Computed values

Formula	Space group	Theory	Calculated band gap [eV]
tetragonal CdZnIn4Sn2As8	P-4, No. 81	HSE06	0.22
monoclinic RbK3Hg4Sb4Te10Se2	Pm, No. 6	G0W0 with spin-orbit coupling	1.63
Cd3O2S	Cc	HSE06	1.15
monoclinic ZnAlF5	C2/c, No. 15	r2SCAN	6.13
rhombohedral Si4BC4P	R3m, No. 160	GW (G0W0 from r2SCAN)	1.15
delafossite AgTaN2	-	HSE06	1.82
OsInGa2	P-421m	HSE06	0.61
monoclinic HgSi2O5	P2_1/c, No. 14	r2SCAN0	6.38
monoclinic InWO4	C2/m, No. 12	HSE06	1.85
orthorhombic BeGeP2	Pna2_1, No. 33	r2SCAN	1.02
tetragonal Tl2Hg5Te8	I-4m2, No. 119	r2SCAN+rVV10	0.00
monoclinic CuAlSi2As4	Pc, No. 7	r2SCAN	1.02